Computed values

CdZn5Se4TeS in P3, No. 143
functional: WC
remark: doubtful: it includes the strain energy of another functional's geometry
mixing enthalpy with respect to P31m CdZn5Se4Te2 and P31m CdZn5Se4S2: -2.260 meV atom⁻¹